compound & system & method & shortest bond between an Al atom of the adsorbate and an Al atom of the surface [Å] & shortest interfacial Al–Sc bond, adsorbate Al to surface Sc [Å] & shortest interfacial N–Sc bond, adsorbate N to surface Sc [Å] & longest intra-adsorbate C-C bond length [Å] & Al–O bond length in the adsorbate [Å] & C–O bond length in the adsorbate [Å] \\
\hline
Al(N(CH3)2)(acac) adsorbed on Al/Sc-terminated Al3Sc(111) & acac: acetylacetonate & rev-vdW-DF2 & 2.56 & 2.96 & 2.42 & 1.50 & 1.83 & 1.31 \\